Simulation summary

Pt₃Te₂ (platinum telluride) (R32, No. 155) by DFT-r2SCAN → electron phonon coupling lambda 0.26, three lowest branches share of lambda 32 %, superconducting temperature 0.00 K, superconducting temperature anisotropic 0.00 K, Sommerfeld coefficient with phonon enhancement 5.0 mJ/(K² mol of formula units), states of both spins at Fermi level 0.34 per eV per atom